With r2SCAN+rVV10, we obtain for the reaction InMe3 → InC2H6* + CH3* (InMe3 = trimethylindium) on amorphous Al₂O₃ film surface with an areal OH density of 7.2/nm² (1.11 nm² periodic slab model) (remark: one patch of a glass that a learned potential made; the slab has a lower form) a q_Bader of the reacting Al atom at the transition state of 2.60 e, a q_Bader of the reacting O atom at the transition state of -1.40 e, a q_Bader of the reacting In atom at the transition state of 1.36 e and a q_Bader of the reacting C atom at the transition state of -0.48 e.